Simulation summary

formula	space group	case	method	remark	result
trigonal Fe₂Zn₂Ge	P3̄m1, No. 164	-	HSE06	-	density of states within about 0.2 eV of the Fermi level 0.233 states/eV per atom; spin polarisation near the Fermi level -21.76 %; shear modulus (Hill average) 48.82 GPa; Young's modulus (Hill average) 123.8 GPa; elastic constant C11 173.2 GPa; elastic constant C12 73.66 GPa
tetragonal W₂RuPt	P4/mmm, No. 123	-	MS-B86bl	-	density of states within about 0.2 eV of the Fermi level 0.485 states/eV per atom; mean Fermi velocity 6.386 10⁵ m/s
tetragonal Ta₄AlW₅	P4/mmm, No. 123	-	r2SCAN	-	density of states within about 0.2 eV of the Fermi level 0.694 states/eV per atom
tetragonal PdAuAgIn	I4̄m2, No. 119	-2.4% biaxial strain parallel to (100)	PBEsol	-	density of states within about 0.2 eV of the Fermi level 0.371 states/eV per atom; mean Fermi velocity 9.395 10⁵ m/s; energy relative to the unstrained cell 6.565 meV/atom; mean in-plane stress, positive in tension -3.188 GPa
cubic ZrTiMoPd	F4̄3m, No. 216	-	HSE06	-	density of states within about 0.2 eV of the Fermi level 0.354 states/eV per atom; mean Fermi velocity 4.690 10⁵ m/s
hexagonal PtRh	P6̄m2, No. 187	-	r²SCAN+rVV10	-	density of states within about 0.2 eV of the Fermi level 2.023 states/eV per atom; mean Fermi velocity 3.073 10⁵ m/s
tetragonal W₈Hg	I4/mmm, No. 139	ε_[001] = +2.4%, uniaxial	HISS	-	density of states within about 0.2 eV of the Fermi level 0.523 states/eV per atom; energy relative to the unstrained cell 10.68 meV/atom; uniaxial stress, positive in tension 8.889 GPa
tetragonal Ag₄Si	I4̄2m, No. 121	-	HSE06	-	density of states within about 0.2 eV of the Fermi level 0.098 states/eV per atom; shear modulus (Hill average) 31.47 GPa; Young's modulus (Hill average) 83.56 GPa; elastic constant C11 98.24 GPa; elastic constant C12 65.04 GPa; elastic constant C13 67.39 GPa
tetragonal Ni₂PdIn	P4/mmm, No. 123	at the lattice parameters of Ni₂AuIn	r2SCAN	-	density of states within about 0.2 eV of the Fermi level 0.774 states/eV per atom; spin polarisation near the Fermi level -59.91 %; largest spin moment on one atom 0.432 μB
Pd4Se	P-421c	-	LDA	-	density of states within about 0.2 eV of the Fermi level 0.441 states/eV per atom
tetragonal VCuAu₂	I4̄m2, No. 119	-	PBEsol	not the ground state	density of states within about 0.2 eV of the Fermi level 1.140 states/eV per atom; mean Fermi velocity 1.782 10⁵ m/s; spin polarisation near the Fermi level 59.14 %; shear modulus (Hill average) 50.32 GPa; Young's modulus (Hill average) 137.1 GPa; elastic constant C11 207.4 GPa
trigonal Zr₅WC₃	P3m1, No. 156	-	HSE06	doubtful	density of states within about 0.2 eV of the Fermi level 0.470 states/eV per atom